Simulation summary

crystal; symmetry; case; theory; remark; result
wurtzite gallium(III) nitride; -; iron–nitrogen complex (Fe_Ga–Nᵢ), charge +1, spin 5/2, about C1 symmetry, nucleus: Ga with 4 N at 1.89 to 2.09 Å, 3.48 Å from the atom with the most spin; r²SCAN on HSE06 geometries; "a state with opposed spins is lower; not HSE06's ground state"; "C_Q(⁶⁹Ga) 64.3 MHz; net spin within the atom's Voronoi cell 0.026 electrons"
amorphous HfO2 with 6.7 OH per nm²; -; N atom (bonded to H and 2 C, and to Hf of the surface) of intact adsorbed HNEt2, coverage 0.84 per nm²; r²SCAN ΔSCF on r²SCAN+rVV10 geometries; "not checked against measurements; one small patch, and a learned potential made the glass"; "core-level N 1s binding-energy shift (relative to N bonded to H and 2 C in gaseous HNEt2) -0.13 eV; initial-state part of the N 1s shift (relative to N bonded to H and 2 C in gaseous HNEt2) 1.35 eV; final-state (screening) part of the N 1s shift (relative to N bonded to H and 2 C in gaseous HNEt2) -1.48 eV"
α-cristobalite SiO2(101) with 4.9 single silanols per nm²; -; band of the O-H stretch of hydrogen-bonded OH bonded to Si (one mode per cell) at the reacting site after the step O-HfCl3* + H2S → O-HfCl2(SH)* + HCl (earlier: HfCl4 binds at O-H and loses Cl as HCl), 1.6 nm² cell; PBEsol; the product may have lower forms; average interatomic distance in the bonds that stretch 0.999 Å
otherwise clean Ge(001)-2×1; -; "reaction SiH2Cl* → SiHCl* + H* (decomposition of an adsorbed fragment; the group's H moves to a surface Ge atom that is two bonds from its site, and its Si atom bonds to a surface Ge atom that is two bonds from its site) at the two atoms of one dimer (Ge-SiH2Cl and Sn-Cl), 2.56 nm² cell"; r²SCAN+rVV10; "a state with two lone dangling bonds may have a lower, spin-polarized form; the reference surface relaxed to a lower form"; ZPE correction to the reaction energy -0.02 eV
bare Cu(110) substrate; -; ordered monolayer of the carboxylic acid C13H26O2 (R-COOH → RCOO* + ½ H2, R = dodecyl), Γ = 5.58 molecules nm⁻², 1/cell; r²SCAN+rVV10 on rev-vdW-DF2 geometries; "not checked against measurements; a thicker slab binds a little more weakly"; average reaction energy per adsorbate (uncoated surface and gas as reference, negative = favourable) -2.34 eV
the reaction N(CH3)2* → CH3NCH2* + H* on Al-terminated Ni2Al3(10-11); -; -; rev-vdW-DF2; the barrier may be too low, as DFT didn't follow the whole path; "breaking C-H bond distance at the TS 2.08 Å; magnitude of the imaginary frequency at the transition state in the rigid-slab approximation 73 cm-1; net Bader charge of the adsorbate at the transition state -0.93 e; ZPE correction to E_a,fwd -0.15 eV"
substitutional Rh impurity at a lattice site 4.6 Å beneath the (100) surface of Mo; -; -; RPBE on rescaled rev-vdW-DF2 geometries; the same calculation in rev-vdW-DF2 missed its lab check on pure metals; substitution energy of Rh for Mo relative to bulk Rh and bulk Mo 0.36 eV
a shorted capacitor of wurtzite Al0.67Sc0.33N (0001) between Pt(111) electrodes; -; 8 cation planes thick, ordered alloy with zigzag chains of the rarer cation, fcc Pt strained to fit the film, abrupt single-domain model, with Nb in place of the metal of the electrode's first plane at its top interface, at the bottom electrode; r²SCAN+rVV10; "this method missed its lab check; an electrode reconstructed; includes any change in the interface's bonding"; "electron barrier change ΔΦ_n upon polarization switching (away from the electrode minus toward it) -0.44 eV; effective screening length of the metal–ferroelectric interface -0.017 Å"
theta-aluminium oxide; -; hafnium–hydrogen complex (Hf_Al–Hᵢ), charge -1, spin 1/2, on the Al site with 6 O at a mean 1.93 Å, about Cs symmetry, nucleus: Hf with 1 H at 1.96 Å and 6 O at 2.03 to 2.30 Å, part of the defect and with the most spin; r²SCAN on HSE06 geometries; "hardly checked against measurements for such a metal; the orbital term is left out, and may be large; the isotropic part lacks core polarization"; "A_iso(¹⁷⁷Hf) 98.5 MHz; axial part (A∥ − A_iso)/2 of the ¹⁷⁷Hf hyperfine tensor -10.9 MHz"
nickel monoaluminide (NiAl); Pm3̄m; under (110)[11̄0] shear, all other stress components relaxed; r²SCAN; "not checked against measurements; in r2SCAN an instability sets in before the peak"; engineering shear strain at peak shear stress 56 %
hafnium(IV) carbide; No. 225; substitutional Mn impurity at the C site; r²SCAN; -; "partial charge on manganese from Bader analysis -0.47 e; magnetic moment on the Mn atom 3.00 Bohr magnetons; Ω_rel 12.0 Å^3; closest Mn-Hf contact 2.31 Å; closest Mn-C contact 2.55 Å"
polar orthorhombic (Pca21) HfO₂ with Gd on 6.25% of the cation sites and compensating vacancies on 1.56% of the O sites; -; ε = +3% (biaxial), (111) film, Hf₃₀Gd₂O₆₃ SQS supercell, uniform P reversal along the tetragonal-mediated path; LDA; "the same calculation in r2SCAN+rVV10 missed its lab check; the tetragonal structure is no minimum here, so the path may pass by others; real films switch at far lower fields"; "forward-switching intrinsic E_c, from the steepest gradient of the energy–polarization path 17.0 MV/cm; intrinsic coercive field for backward switching, from the steepest slope of the energy path 5.6 MV/cm"